Calculated properties

1. α-quartz silica, Si-site Be (Be_Si), charge -1, spin 1/2, about C1 symmetry, nucleus: O with 2 Si at 1.61 to 1.62 Å, 2.66 Å from the atom with the most spin: PBEsol on HSE06 geometries a_iso(¹⁷O) -8.52 MHz, anisotropic ¹⁷O hyperfine coupling constant b (A∥ = a + 2b) -2.57 MHz, nuclear quadrupole coupling constant of ¹⁷O -5.22 MHz, N↑ − N↓ in the atom's Voronoi cell 0.016 electrons
2. Al substitution for Hf at the (110) twin boundary in m-HfO2, substituting for Hf 3.6 Å from the boundary plane, charge -1, one solute atom per 1.15 nm²: r2SCAN meta-GGA (remark: not checked against measurements; no finite-size charge correction) bulk-to-segregation-site energy difference for the solute, substitutional in bulk HfO2 as reference (negative = exothermic segregation) -0.33 eV
3. titanium monosilicide (Pnma), vacancy-mediated Fe diffusion, on Ti's site, paired with a vacancy of Ti, axes b < c < a: r2SCAN meta-GGA Bader charge of Fe in the lowest-energy configuration 0.29 e, magnetic moment of Fe in the lowest-energy state 2.48 μ_B, ground-state relaxation volume -6.1 Å3, shortest Fe–Si interatomic distance in the most stable configuration 2.49 Å, shortest Fe–Ti interatomic distance in the most stable configuration 3.20 Å
4. P42/nmc tetragonal ZrO2 containing 6.25% aluminum and 3.12% tungsten on the metal sites, stress-free, one quasi-random Zr29Al2WO64 cell: HSE06 on r2SCAN+rVV10 geometries (remark: the same calculation in r2SCAN+rVV10 missed its lab check; the tetragonal cell is distorted, and is tetragonal only on average) energy relative to the polar o-phase (Pca2_1) -11.5 meV per formula unit
5. surface reaction BH2N(C(CH3)(NCH3))(CH3)(ads) → Me-amd(ads) + BH2(ads) on Co(0001), Me-amd: N,N'-dimethylacetamidinate: rev-vdW-DF2 (remark: this method missed its lab check; a lower, chelated state may have been missed) forward activation barrier from the adsorbed reactant 0.86 eV
6. W (Im-3m), ordered alloy with Ge on 1 of 16 W sites, neutral W15Ge cell of symmetry Pm-3m: RPBE average cell edge a reduced to the host unit cell 3.190 Å
7. short-circuited Ir/PbZr0.5Ti0.5O3/Ir heterostructure (tetragonal P4mm film, all layers (001)-oriented), 17 cation planes thick, ending in PbO, ordered alloy, fcc Ir strained to fit the film, abrupt single-domain model, planes counted from the interface that the polarization points away from: r2SCAN+rVV10 (remark: not checked against measurements) Fermi-level density of states of cation layer 13 9.5e-05 per eV per cation, Fermi-level density of states of cation layer 14 0.00092 per eV per cation, Fermi-level density of states of cation layer 15 0.0022 per eV per cation, Fermi-level density of states of cation layer 16 0.019 per eV per cation, Fermi-level density of states of cation layer 17 0.082 per eV per cation
8. fluorine at the Σ3 (111) coherent twin boundary with a [1-10] tilt axis in fcc aluminum, substituting for Al, 7.24 solute atoms per nm²: LAK + Landauer transport (remark: the same calculation in r2SCAN missed its lab check on pure metals' clean boundaries; the solute hardly binds there; the solute's site lies off the boundary plane; the solute changed the boundary's structure; may not be converged) ΔγGB (specific resistance change from the clean GB) 0.899 fΩ m², specific resistance 1.03 fΩ m², mean electron reflection probability 58.6 %, specific Landauer conductance (per unit area) 0.5669 ×10¹⁵ S/m²
9. amorphous InGaZnO4 bearing 6.9 OH groups per square nanometer, C atom (in C4H13N2OZr; bonded to 3 H and N; one of 4 alike) of the adsorbed product of the step O-Zr(NMe2)3* + H2O → O-Zr(NMe2)2(OH)* + HNMe2 (earlier: Zr(NMe2)4 binds at O-H and loses NMe2 as HNMe2), coverage 0.86 per nm²: r2SCAN on r2SCAN+rVV10 geometries (remark: one small patch, and a learned potential made the glass; the surface is metastable, as it has a lower form; the product may have lower forms) C Bader charge (ground state) 0.43 e, Bader charge of C with the core hole (hole charge included) -0.76 e, number of electrons gained by the adsorbate on core-hole formation from Bader analysis, which overestimates the charge transfer 0.16, initial-state C 1s CLS range over like atoms (max − min) 0.56 eV
10. Ru2Al3 (I4/mmm), vacancy-mediated Sn diffusion, starting from Sn on Ru's site and a vacancy of Ru, whose lowest pair has Sn moved to Al's site: PBEsol on r2SCAN geometries (remark: the same calculation in r2SCAN missed its lab check; an upper bound) Ea for diffusion at constant cv 3.01 eV
11. luzonite Ga0.75Al0.25As (P-43m), Al-site Ta (Ta_Al), an ordered alloy: DD-RSH-CAM E_ZPL (electron capture, initial charge +1) 1.20 eV, Franck–Condon relaxation energy on electron trapping by the +1 charge state 0.10 eV, emission peak energy for radiative electron capture in charge state +1 1.10 eV, photoluminescence linewidth at room temperature for recombination of a conduction-band electron with the defect in charge state +1 0.17 eV
12. β-silicon nitride (P6_3/m), Si-site B adjacent to Si-site Hf (B_Si–Hf_Si), charge -1, atom: B with 4 N at 1.52 to 1.77 Å, part of the defect: HSE06 ΔSCF on r2SCAN geometries (remark: such values missed their lab check, which had only other elements) B 1s binding energy minus that of boron substituting for silicon in charge state -1 -0.01 eV
13. amorphous oxide with a metal composition of In:Ga:Zn = 2:1:2, In atom (bonded to 5 O and 1 H; to 6 O without the defect; 1.96 Å from the defect) at an O vacancy holding two H (charge 0; as two H on metals; the missing O was bonded to 3 In and 1 Zn; nearest metals In at 2.0 Å, Zn at 2.1 Å, In at 2.2 Å, In at 2.3 Å and Zn at 3.6 Å): r2SCAN meta-GGA (remark: such values missed their lab check, which had only other elements; a learned potential made the glass) indium-115 quadrupolar coupling C_Q 204 MHz, η (EFG) 0.15
14. amorphous oxide with a metal composition of In:Ga:Zn = 5:1:6, O atom (bonded to 4 Zn; 3.37 Å from the defect) at interstitial H (charge -1; as H on metal; nearest metals Zn at 1.6 Å, Zn at 1.7 Å, In at 3.1 Å, In at 3.4 Å and Zn at 3.4 Å): r2SCAN meta-GGA (remark: such values missed their lab check; a learned potential made the glass; usually not the lowest form at this charge; includes a lasting rearrangement of the glass) NQCC C_Q for ¹⁷O 2.86 MHz, η (EFG) 0.41
15. gaseous OsOCl, name: chlorooxoosmium: G0W0@ωB97X-D3(BJ)//ωB97X-D3(BJ) (remark: not checked against measurements) binding energy of occupied level 13, counted from the highest, with levels of like energy grouped 30.1 eV
16. niobium (Im-3m), H_i-N_i defect pair, 108-site supercell, 3.31 Å apart, sharing 1 host neighbour, H beside 4 Nb, N beside 6 Nb: r2SCAN meta-GGA relaxation volume change ΔV_rel on pairing 0.2 Å3, maximum host-atom displacement 0.39 Å, partial charge on hydrogen from Bader analysis -0.67 e, d_min(H-Nb) 1.89 Å, partial charge on nitrogen from Bader analysis -1.71 e, d_min(N-Nb) 2.03 Å